YSc6InN8 (space group C2/m), +1.5% biaxial strain in the (001) plane / DFT-PBEsol / volume 12 Å³ per atom